DFT results

hydrogen interstitial defect in a-Ga-Zn-O, Ga/Zn = 5/1, 174-atom sample no. 6 by HSE06 (relaxed in HSE06) + transition-state theory with r²SCAN prefactors (remark: a learned potential made the glass; the activation energy is too high, to judge by measurements) → activation energy of the defect's diffusivity at charge +1, 100 to 400 °C 1.87 eV, base-10 logarithm of the diffusivity prefactor D_0 in cm²/s in the +1 charge state, 100–400 °C -0.1
a-Ga-Zn-O (cation ratio Ga:Zn = 2:1), Ga atom (bonded to 4 O; 3.19 Å from the defect) at an O vacancy holding one H (charge +1; as H on metal; the missing O was bonded to 2 Ga and 1 Zn; nearest metals Ga at 1.8 Å, Zn at 2.0 Å, Ga at 2.5 Å, Zn at 3.1 Å and Ga at 3.3 Å) by LAK on r²SCAN geometries (remark: such values missed their lab check; a learned potential made the glass) → ⁷¹Ga quadrupolar coupling constant C_Q -15.2 MHz
Mg3FeAl9Si5 (P-62m), r2SCAN structure by hybrid DFT (HSE06) → ρ₀λ product along a (constant mean free path approximation) 30.8 ×10⁻¹⁶ Ω m², ρ₀λ product along c (constant mean free path approximation) 32.8 ×10⁻¹⁶ Ω m², ρ_0λ from the directionally averaged conductivity in the constant-mean-free-path approximation 31.5 ×10⁻¹⁶ Ω m²
(101) surface of α-cristobalite SiO2 with a single-silanol density of 4.9 nm⁻², etch step (*O)2ZrF2 + H2O(g) → (*O)ZrF2(OH)···*OH (H2O adding across the Zr-O back bond; once the site has reacted with 1 HF; Zr in place of the reacting Si atom; the site also has a dative bond to *OH), 1.63 nm² cell by r²SCAN+rVV10 → Zr-O distance at the transition state (a bond that the reaction forms) 2.09 Å, O-H distance at the transition state (a bond that the reaction forms) 1.11 Å, oxygen–hydrogen separation in the transition state for the bond that breaks 1.35 angstrom, lower limit for the imaginary reaction-coordinate frequency of the activated complex 447 1/cm
rutile TiO2, (101) film at -0.5% biaxial strain, space group P21/c, the ideal rutile cell's axes by DFT (PBEsol) (remark: the same calculation in PBEsol on the r2SCAN+rVV10 structure missed its lab check; its symmetry isn't settled) → clamped-ion permittivity ε_∞,a 7.39, b-axis optical permittivity 7.38, clamped-ion dielectric constant in the c direction 8.82
a 5-atom Ru cluster on bare α-MoO3(010), lowest form found, unreacted with the surface by DFT (PBEsol) (remark: the same calculation in r2SCAN+rVV10 missed its lab check; an atom lies within the surface; may include a change of the surface itself) → ΔE for detaching one adatom to infinite separation on the surface 0.68 eV
interstitial H in amorphous In-Zn oxide (In:Zn = 1:1), 162-atom sample no. 3 by r²SCAN + transition-state theory (remark: a learned potential made the glass; the activation energy is too high, to judge by measurements) → log10 of the defect diffusivity in cm²/s, charge +1, 100 °C -15.0, log10 of the defect diffusivity in cm²/s, charge +1, 200 °C -12.0, log10 of the defect diffusivity in cm²/s, charge +1, 300 °C -10.2, log10 of the defect diffusivity in cm²/s, charge +1, 400 °C -8.9
clean (110) surface of rutile-phase SnO2 following HCl adsorption to a coverage of 4.7 molecules/nm², 1.29 nm² cell by r²SCAN+rVV10 (remark: from a provisional projection; sensitive to the slab's thickness) → mean ICOHP of the intact O–Sn back bonds before modification, for surface O bonded to 1 H of the added atoms -6.07 eV, bond-averaged ICOHP for intact back bonds from surface O with 1 added H to neighboring Sn, after modification -4.21 eV
Ni(cyclo[CCHCHCHCH]) adsorbed on Ni-terminated δ-Ni2Si(100) (axes b < a < c) by rev-vdW-DF2 → net QTAIM charge on the adsorbate -0.60 e, work function change upon adsorption at one adsorbate per 1.05 nm² -0.42 eV, largest harmonic frequency of the adsorbed species 3077 1/cm
gas-phase reaction InMe2(Me-amd) → InMe2 + Me-amd, Me-amd: N,N'-dimethylacetamidinato by a collision-limit estimate on ωB97M(2)//PBE0-D3(BJ) (remark: not checked against measurements) → log10 of the upper limit to the high-pressure-limit rate constant (s⁻¹) at 200 °C -20.3, log10 of the upper limit to the high-pressure-limit rate constant (s⁻¹) at 300 °C -13.2, log10 of the upper limit to the high-pressure-limit rate constant (s⁻¹) at 400 °C -8.3
copper dialuminide (#140), gallium at the copper position (Ga_Cu) by RPBE on r²SCAN geometries (remark: not checked against measurements) → Ga impurity formation energy, referenced to bulk Ga and bulk Cu 0.68 eV
Ru(0001), with a quarter layer of O in hcp hollows (2×2), O atom (bonded to N) of intact adsorbed N2O, coverage 0.99 per nm² by RPBE ΔSCF on r²SCAN+rVV10 geometries (remark: not checked against measurements; at best metastable, as a reacted form is lower) → ΔBE(O 1s) vs. O bonded to N in N2O(g) (adsorbate-free surface work function Φ added) -3.26 eV